Computed values

formula  space group  system  theory  remark  result
low-quartz SiO$_{2}$ (0001) surface covered with geminal silanols at 9.7 OH groups per nm²  -  etch step (*O)2Si(OH)2 + H2O(g) + H2O(g) → (*O)Si(OH)3 + *OH + H2O(g) (H2O breaking the Si-O back bond, with a second H2O as the proton's relay), simulation cell of 1.44 nm²  HSE06-D3(BJ)//r²SCAN+rVV10  r2SCAN+rVV10 missed its lab check on barriers  activation barrier (from the adsorbed state) 2.11 eV; transition-state energy (relative to the separated reactants) 1.03 eV; reverse barrier (from the adsorbed products) 0.68 eV
pristine Ir(111)  -  surface Ir atom (bonded to 9 Ir, and to Al of the adsorbate; level with the adsorbate-free surface's top heavy atom) beside intact adsorbed AlEt3, surface concentration Γ = 0.98 nm⁻²  r²SCAN ΔSCF on r²SCAN+rVV10 geometries  its lab check passed, but had no case like this; partly dissociated, with a bond stretched by over 18%  core-level Ir 4f7/2 binding energy (from the Fermi level, calibrated to one measured line) 60.29 eV; core-level Ir 4f7/2 binding-energy shift (relative to the substrate's own line) -0.52 eV; initial-state part of the Ir 4f7/2 shift (relative to the substrate's own line) -0.61 eV; final-state (screening) part of the Ir 4f7/2 shift (relative to the substrate's own line) 0.09 eV
O/Ge(100), coverage 9.4 O nm⁻², adsorbed on the clean p(2×2) buckled-dimer reconstruction  -  reaction 1/2 O2(g) → O(surface), surface area of 1.28 nm² per cell  rev-vdW-DF2//r²SCAN+rVV10  r2SCAN+rVV10 missed its lab check on metals; a rebuilt layer, which a real surface needn't reach  mean reaction energy (from zero up to this coverage) -2.70 eV; mean reaction energy (from 6.2 per nm² up to this coverage) -2.78 eV
gaseous HfBr(NMe2)3  -  name: bromotris(dimethylamido)hafnium  ωB97M-V without VV10//ωB97X-D3(BJ)  -  dipole moment 3.19 D
clean Ge(001)-2×1  -  reaction GeH4(g) → GeH3* + H* (dissociative adsorption; GeH3 goes to the Sn atom and H to the Ge atom) at the two atoms of one dimer (bare Ge and bare Sn), 2.56 nm² cell  r²SCAN+rVV10  the saddle covers only part of the step  zero-point correction to the activation barrier (from the adsorbed state) -0.05 eV; zero-point correction to the transition-state energy (relative to the separated reactants) -0.03 eV
gaseous FeI2  -  -  PBE0-D3(BJ)  -  Fe-I distance (centre to ligand) 2.472 Å; intrinsic atomic orbital charge on the central Fe 1.09 e; Bader charge on the central Fe 1.03 e
single tin atom substituted into the tantalum lattice 2.2 Å beneath the (110) face  -  -  BEEF-vdW on rescaled rev-vdW-DF2 geometries  the same calculation in rev-vdW-DF2 missed its lab check on pure metals  substitution energy (Sn taken from solid α-Sn, Ta returned to solid Ta) 0.46 eV; segregation energy (from the like site 4.6 Å deep, negative if this site is favored) 0.52 eV
rhombohedral Sr$_{2}$Au$_{6}$Zn$_{3}$  R-3c, no. 167  geometry optimized at the r²SCAN level  HSE  -  ballistic conductance per area (across the (0001) plane) 0.458 ×10¹⁵ S/m²; ballistic conductance per area (across the (10-10) plane) 0.427 ×10¹⁵ S/m²; ballistic conductance per area (across the (11-20) plane) 0.424 ×10¹⁵ S/m²; ballistic conductance per area (across the (10-11) plane) 0.431 ×10¹⁵ S/m²
Cl loss from cyclic CH(SiCl$_{2}$)CHCHCHCH* to cyclic CH(SiCl)CHCHCHCH* and adsorbed Cl on Si-terminated CoSi$_{2}$(111)  -  -  harmonic transition-state theory on rev-vdW-DF2  this method missed its lab check on barriers  log10 of the forward rate constant in s⁻¹ (200 °C) 9.4; log10 of the forward rate constant in s⁻¹ (300 °C) 10.1; log10 of the forward rate constant in s⁻¹ (400 °C) 10.5; log10 of the backward rate constant in s⁻¹ (300 °C, per site at unit coverages) 10.4
amorphous multicomponent oxide with In, Ga and Zn cations in a mole ratio of 1:3:2  -  O atom (bonded to 1 In and 2 Ga; 3.22 Å from the defect) at interstitial H (charge -1; as a hydroxyl; nearest metals Zn at 2.4 Å, Zn at 2.5 Å, Zn at 2.8 Å, In at 2.9 Å and Ga at 2.9 Å)  r²SCAN  such values missed their lab check; a learned potential made the glass; metals trap two of the electrons, and in HSE06 such forms are almost never as stable as charge +1  quadrupole coupling C_Q of ¹⁷O 6.20 MHz; field-gradient asymmetry η 0.49
amorphous In-Zn oxide (In:Zn = 1:2)  -  Zn atom (neighbours O at 2.00, 2.02, 2.16, 2.25 and 2.25 Å; H at 1.77 Å; nearest metal Zn at 2.88 Å; 1.77 Å from the defect) at an O vacancy holding two H (charge +1; as two H on metals; the missing O was bonded to 2 In and 2 Zn; nearest metals Zn at 1.9 Å, In at 2.1 Å, In at 2.3 Å, Zn at 3.0 Å and Zn at 3.4 Å)  r²SCAN  a learned potential made the glass; the isotropic part lacks core polarization; this form is never the stable one in HSE06  isotropic ⁶⁷Zn hyperfine coupling -21.3 MHz; principal ⁶⁷Zn hyperfine value (smallest in size) -6.1 MHz; principal ⁶⁷Zn hyperfine value (middle in size) -23.8 MHz; principal ⁶⁷Zn hyperfine value (largest in size) -34.1 MHz
dissociation of adsorbed NH$_{2}$NH into adsorbed NH$_{2}$N and H on Mo(110)  -  -  rev-vdW-DF2  not checked against measurements  reaction energy (each species adsorbed separately) -0.66 eV
amorphous ternary oxide containing gallium and zinc in a mole ratio of 1 to 2  -  O atom (bonded to 2 Ga and 1 Zn at 1.89 to 1.92 Å), quenched, defect-free, sample ID 1  r²SCAN with semicore states  such values missed their lab check; a learned potential made the glass  quadrupole coupling C_Q of ¹⁷O -3.31 MHz
gas-phase ion-pair formation e⁻ + InHMeCl → InHMe⁺ + Cl⁻ + e⁻  -  -  CCSD(T)//ωB97X-D3(BJ)  not checked against measurements  thermochemical threshold energy at 0 K 6.98 eV
chlorinated monoclinic HfO2(-111), with 2.3 terminal Cl and 6.9 bridging Cl per nm²  -  recoil ejection of Cl from the surface, kick along the outward normal to the Cl atom, which has 1 Cl-Hf bond to the surface and is outermost, 1.31 nm² cell at 0 K, one trajectory after a recoil of 5.187 eV  r²SCAN molecular dynamics  the fragment may still share charge with the slab where its flight was stopped  magnetic moment within the Cl's atomic spheres (at 9.99 fs) 0.00 μB; magnetic moment within the Cl's atomic spheres (at 21.66 fs) 0.00 μB; magnetic moment within the Cl's atomic spheres (at 35.19 fs) 0.00 μB; magnetic moment within the Cl's atomic spheres (at 48.19 fs) 0.00 μB; magnetic moment within the Cl's atomic spheres (at 65.8 fs) 0.00 μB
breakdown of P2 already adsorbed on mixed nickel/silicon-terminated NiSi(111) into 2 adsorbed phosphorus atoms  -  -  rev-vdW-DF2  not checked against measurements  reaction energy (each species adsorbed separately) -0.66 eV
the gas-phase dissociative electron attachment e⁻ + MoO(acac)2 → Mo(acac)2 + O⁻  -  acac: acetylacetonato  ωB97M-V//ωB97X-D3(BJ)  not checked against measurements  thermochemical threshold energy at 0 K 4.62 eV
β-Si3N4  P63/m  Ti on Si's site  r²SCAN  this charge state isn't settled  distance from the Ti atom to its nearest neighbour, N (charge +1) 1.87 Å; displacement of the Ti atom from the lattice site (charge +1) 0.09 Å; distance from the Ti atom to its nearest neighbour, N (charge -2) 1.91 Å; displacement of the Ti atom from the lattice site (charge -2) 0.34 Å
van der Waals stack of 3 WS$_{2}$ monolayers in an AbA–CaC–AbA arrangement  -  site letters run upward through the stack, cations lowercase and anions uppercase  optB86b-vdW  not checked against measurements  valence band maximum relative to the vacuum above -5.433 eV; conduction band minimum relative to the vacuum above -4.183 eV
gas-phase reaction Zn(OEt)2 + H2O → Zn(OH)(OEt) + EtOH  -  -  transition-state theory on r²SCAN-D4//PBE0-D3(BJ)  not checked against measurements; the saddle lies below the separated products; the reactants first form a complex; the barrier from the reactants' complex may be much higher  log10 of the rate per molecule in s⁻¹ under 100 Pa of the co-reactant (200 °C) 5.3; log10 of the rate per molecule in s⁻¹ under 100 Pa of the co-reactant (300 °C) 4.7; log10 of the rate per molecule in s⁻¹ under 100 Pa of the co-reactant (400 °C) 4.4
anatase-type TiO$_{2}$ with Ti-site co-doping by 1 B and 1 Ta per 8 formula units  -  lowest-energy configuration found, zero stress, space group P1  GGA-PBEsol  not checked against measurements  lowest zone-center optical phonon (24-atom cell, no LO-TO splitting) 56 cm-1; highest zone-center optical phonon (24-atom cell, no LO-TO splitting) 1269 cm-1
monoclinic ZrO2  P21/c  B on O's site, on the 4e site with 3 Zr + 1 O neighbours at a mean 2.21 Å  G₀W₀@r²SCAN + r²SCAN relaxation energies  an unsure finite-size correction; the host's gap may be too narrow; not converged with the cell's size; not checked against measurements  transition level above valence band (+5/+3) 3.31 eV
Sn-doped ZnO (P63mc, 2.08% of Zn sites substituted, 8.8×10²⁰ cm⁻³)  -  neutral dopants on a regular lattice, r2SCAN cell of the dopant-free crystal, SOC off  LAK on r²SCAN geometries  not checked against measurements  calculated mean energy of the impurity band in the gap (above the valence band edge) 1.71 eV; calculated bottom of the impurity band in the gap (above the valence band edge) 1.12 eV; calculated top of the impurity band in the gap (above the valence band edge) 1.86 eV; filling of the impurity band in the gap 100 %; share on Sn of the impurity band in the gap 22 %; share on Sn's neighbors of the impurity band in the gap 37 %
amorphous ternary oxide containing indium and zinc in a mole ratio of 1 to 5  -  O atom (neighbours Zn at 1.94 Å (which has 3 O), Zn at 2.00 Å (4 O), Zn at 2.00 Å (4 O), Zn at 2.09 Å (4 O); 2.35 Å from the defect) at an O vacancy (charge +2; the missing O was bonded to 4 Zn; nearest metals Zn at 2.0 Å, Zn at 2.4 Å, Zn at 2.4 Å, Zn at 2.5 Å and Zn at 3.2 Å)  HSE06 on r²SCAN geometries  such values missed their lab check; a learned potential made the glass; includes a lasting rearrangement of the glass  quadrupole coupling C_Q of ¹⁷O 2.56 MHz; field-gradient asymmetry η 0.68